{"formula": "N2 on the (321) surface of molybdenum", "xc": "RPBE//rev-vdW-DF2", "remark": "the same calculation in rev-vdW-DF2 missed its lab check on binding energies", "harmonic free energy of adsorption at 10 Pa (200 °C) [eV]": 0.21, "harmonic free energy of adsorption at 10 Pa (300 °C) [eV]": 0.47, "harmonic free energy of adsorption at 10 Pa (400 °C) [eV]": 0.72}